First-principles data

the gas-phase reaction HfF4(OMe2) → HfF4 + Me2O | r²SCAN-D4//PBE0-D3(BJ) (remark: not checked against measurements) | bond dissociation enthalpy at 298 K: 83.7 kJ/mol